{"compound": "Mn2Co4Zn2C", "space_group": "I4/mmm", "method": "DFT-r2SCAN", "magnitude of the Co quadrupole coupling constant [MHz]": 50.2, "frequency of the uppermost Co NQR line [MHz]": 10.3, "zinc electric field gradient (Vzz) [×10²¹ V/m²]": 0.84, "Zn quadrupolar asymmetry parameter ηQ": 0.00, "magnitude of the Zn quadrupole coupling constant [MHz]": 2.49, "frequency of the uppermost Zn NQR line [MHz]": 0.746}
{"compound": "CrB3", "space_group": "R-3m", "method": "DFT-r2SCAN", "magnitude of the B quadrupole coupling constant [MHz]": 0.924, "frequency of the uppermost B NQR line [MHz]": 0.464}
{"compound": "Tl2BiSbS4", "space_group": "Imma", "method": "r2SCAN+rVV10", "magnitude of the Sb quadrupole coupling constant [MHz]": 20.3, "frequency of the uppermost Sb NQR line [MHz]": 6.10}
{"compound": "CuZn2InSe4", "space_group": "I-42m", "method": "DFT-r2SCAN", "magnitude of the Zn quadrupole coupling constant [MHz]": 1.36, "frequency of the uppermost Zn NQR line [MHz]": 0.408, "indium electric field gradient (Vzz) [×10²¹ V/m²]": -0.95, "In quadrupolar asymmetry parameter ηQ": 0.00, "magnitude of the In quadrupole coupling constant [MHz]": 17.7, "frequency of the uppermost In NQR line [MHz]": 2.95}
{"compound": "K2CeI4Br2", "space_group": "C2/m", "method": "r2SCAN+rVV10", "magnitude of the Br quadrupole coupling constant [MHz]": 36.8, "frequency of the uppermost Br NQR line [MHz]": 18.6}
{"compound": "RbCuSe4", "space_group": "P2_12_12_1", "method": "r2SCAN+rVV10", "magnitude of the Cu quadrupole coupling constant [MHz]": 12.8, "frequency of the uppermost Cu NQR line [MHz]": 6.65}
{"compound": "YW2MoO8", "space_group": "P2/c", "method": "r2SCAN+U", "magnitude of the Mo quadrupole coupling constant [MHz]": 4.90, "frequency of the uppermost Mo NQR line [MHz]": 1.44}
{"compound": "Mn2PdZn9", "space_group": "C2/m", "method": "DFT-r2SCAN", "magnitude of the Pd quadrupole coupling constant [MHz]": 62.2, "frequency of the uppermost Pd NQR line [MHz]": 16.9}